| Crystal | Space group | System | Functional | P–N distance to the 3 nearest N neighbors [Å] | P–N stretching force constant for the 3 nearest N neighbors [eV/Å²] | Separation between phosphorus and its 4th closest neighboring nitrogen atom [Å] | P–N stretching force constant for the 4th nearest N atom [eV/Å²] |
|---|---|---|---|---|---|---|---|
| wurtzite AlN | P63mc | P on Al's site, neutral | r2SCAN meta-GGA | 1.78 | 9.8 | 2.80 | 1.2 |
| c-boron nitride | - | phosphorus substituting for boron (P_B), defect charge +1, spin magnetic moment 1 μ_B | r2SCAN meta-GGA | 1.65 | 22.3 | 1.75 | 8.9 |